* Se4TiZr, isolated sheet, -1% in-plane biaxial strain: DFT-PBE average DOS within approximately ±0.2 eV of the Fermi level 0.191 states/eV per atom
* BaSrRu2O6 (P4/mmm): DFT (LDA) average DOS within approximately ±0.2 eV of the Fermi level 0.691 states/eV per atom, spin polarization near the Fermi level 9.74 %